First-principles data

| Compound | Case | Method | Remark | Result |
|---|---|---|---|---|
| GaN | substitutional Be impurity at the Ga site neighboring a substitutional Ca impurity at the Ga site, charge -1, spin 1/2, about C1 symmetry, nucleus: Ga with 4 N at 1.94 to 1.96 Å, 4.46 Å from the atom with the most spin | HSE06 | the sign means little, as η is near 1 | quadrupole coupling eQVzz/h of ⁶⁹Ga -3.82 MHz; field-gradient asymmetry η 0.99 |
| monoclinic Ga2O3 | substitutional Li impurity at the Ga site, charge -1, spin 1/2, on the Ga site with 4 O at a mean 1.84 Å, about Cs symmetry, nucleus: Ga with 6 O at 1.84 to 2.13 Å, 4.3 Å from the atom with the most spin, mean of 2 alike | HSE06 | - | quadrupole coupling eQVzz/h of ⁶⁹Ga -25.8 MHz; field-gradient asymmetry η 0.59; net spin on the atom (in its Voronoi cell) 0.000 electrons |